Calculated properties

Q: What does DFT-HSE06 give for the Cl_C-Ga_Si associate in 4H-SiC (space group P63mc, no. 186) (4H polytype, charge +1, spin 1/2, on the hexagonal site of C and the hexagonal site of Si, about Cs symmetry, nucleus: Si with 4 C at 1.88 to 1.90 Å and 1 Si at 2.63 Å, 2.63 Å from the atom with the most spin, mean of 2 alike) (remark: the isotropic part lacks core polarization)?
A: The principal ²⁹Si hyperfine value (smallest in size) is -26.6 MHz, the principal ²⁹Si hyperfine value (middle in size) is -26.8 MHz and the principal ²⁹Si hyperfine value (largest in size) is -29.9 MHz.